{"compound": "a-InGaZnO (In:Ga:Zn = 1:2:1)", "system": "Ga atom (bonded to 4 O at 1.83 to 1.91 Å) (the higher in coupling of 2 such), defect-free, quenched sample 3", "method": "HSE06 on r²SCAN geometries", "remark": "such values missed their lab check; a learned potential made the glass", "nuclear quadrupole coupling constant C_Q of ⁷¹Ga [MHz]": 22.9}
{"compound": "gas-phase reaction HfCpCl3 + SiH3OSiOSiH3 → Hf(SiCl(OSiH3)2)CpCl2", "system": "second reactant: a molecular model of a twofold Si, which is a silylene; surface modeled: silica", "method": "transition-state theory with Eckart tunneling on PBE0-D3(BJ)//ωB97X-D3(BJ)", "remark": "not checked against measurements; another of the model's groups binds in the highest saddle, which may lie too low; overstated, as the saddle lies below the reactants", "log10 of the high-pressure-limit rate constant (cm³ molecule⁻¹ s⁻¹) at 100 °C": -13.4, "log10 of the high-pressure-limit rate constant (cm³ molecule⁻¹ s⁻¹) at 200 °C": -14.2, "log10 of the high-pressure-limit rate constant (cm³ molecule⁻¹ s⁻¹) at 300 °C": -14.8, "log10 of the high-pressure-limit rate constant (cm³ molecule⁻¹ s⁻¹) at 400 °C": -15.1}
{"compound": "Ta at the Mo(110)/Ru(0001) coincidence interface", "system": "one solute atom per 1.05 nm², matched at 15:16 surface cells, rotated by 24.7°, Ru strained by 3% and 0.9%", "method": "RPBE", "remark": "the same calculation in r2SCAN missed its lab check; an idealized interface, with no sites tried inside the Ru", "solute-induced change in the work of separation per solute atom in the Rice-Wang model, solute on the Mo side after fracture (negative = embrittling) [eV]": 0.12}
{"compound": "silicon (Si)", "space_group": "#227", "system": "ordered alloy formed by replacing 1 out of every 16 Si atoms with C, neutral Si15C cell of symmetry F-43m, in tension along [111], other stresses relaxed", "method": "r2SCAN meta-GGA", "interatomic distance of the most elongated Si-C neighbor pair at 0% strain in tension [Å]": 2.070, "interatomic distance of the most elongated Si-C neighbor pair at 1% strain in tension [Å]": 2.090, "interatomic distance of the most elongated Si-C neighbor pair at 2.5% strain in tension [Å]": 2.123, "interatomic distance of the most elongated Si-C neighbor pair at 5% strain in tension [Å]": 2.193, "interatomic distance of the most elongated Si-C neighbor pair at 7.5% strain in tension [Å]": 2.292, "interatomic distance of the most elongated Si-C neighbor pair at 8.8% strain in tension [Å]": 2.427}
{"compound": "intermediate complex in the ligand exchange TiCl₄ + AlH(CH₃)₂ → TiHCl₃ + Al(CH₃)₂Cl in the gas phase", "system": "singlet, with both the old and the new bonds", "method": "ωB97X-D3(BJ)", "entropy change from the isolated reactants at 298 K and 1 bar [J/(mol K)]": -157.4, "Ti···Al separation in the additional bonding contact between the reactants [Å]": 3.02, "Mayer bond order for the additional inter-reactant Ti-Al bond": 0.21, "Hirshfeld partial charge summed over the first reactant's atoms [e]": 0.00}
{"compound": "surface reaction CHCHCCHO_ads → CHCHCCO_ads + H_ads on single-crystal Ir(111)", "method": "RPBE//rev-vdW-DF2", "remark": "not checked against measurements", "ΔE of reaction with adsorbates at infinite separation [eV]": -0.23}
{"compound": "Cl₂ on a fluorinated monoclinic HfO₂(001) slab with 7.6 F in bridging sites per nm²", "system": "coverage 0.95 per nm², intact", "method": "r²SCAN+rVV10", "remark": "one of several forms of this termination; the surface is metastable, as it has a lower form", "Bader charge on the adsorbate (net, positive for electron loss) [e]": -0.02, "adsorption-induced change in vacuum level, ΔE_vac [eV]": -0.19}
{"compound": "gas-phase reaction SnCl3(NEtMe) → SnCl2(NEtMe) + Cl", "method": "PBE0-D3(BJ)", "bond dissociation enthalpy at 298 K [kJ mol⁻¹]": 317.6, "molar reaction entropy Δ_rS_m at 298 K and 1 bar [J/(mol K)]": 152}
{"compound": "W(110) with one in four surface atoms substituted by Co", "method": "DFT (PBEsol)", "remark": "the added element's arrangement is assumed", "mean d-band energy of surface-layer Co relative to the Fermi energy [eV]": -1.20, "mean d-band energy of surface-layer W relative to the Fermi energy [eV]": -0.06}
{"compound": "amorphous InGaZnO4", "system": "O atom (bonded to 1 In, 1 Ga and 2 Zn; 2.90 Å from the defect) (the lower in coupling of 2 such) at interstitial H (charge -1; as H on metal; nearest metals Zn at 1.7 Å, Zn at 1.7 Å, Zn at 2.6 Å, Zn at 2.8 Å and Zn at 3.3 Å)", "method": "r2SCAN meta-GGA", "remark": "such values missed their lab check; a learned potential made the glass; usually not the lowest form at this charge; includes a lasting rearrangement of the glass", "¹⁷O quadrupolar coupling constant C_Q [MHz]": -2.39, "electric field gradient asymmetry parameter": 0.86}
{"compound": "CH₃N(CH₃)CH₂CHN(CH₂)CH₃ adsorbed on the Al/Co-terminated CoAl(110) surface", "method": "rev-vdW-DF2", "shortest C–Co bond length between adsorbate and surface [Å]": 2.01, "shortest N–Al bond length between adsorbate and surface [Å]": 2.06, "longest C-N bond length in the adsorbate [Å]": 1.51, "C-C bond length of the adsorbed species [Å]": 1.53}
{"compound": "4-layer stack of InSe in AbbA BccB CaaC BccB stacking", "system": "sites lettered from the bottom, anions in capitals", "method": "optB86b-vdW", "remark": "not checked against measurements", "valence-band maximum (VBM) vs. vacuum above the slab [eV]": -5.601, "CBM energy referenced to the top-surface vacuum level [eV]": -4.936}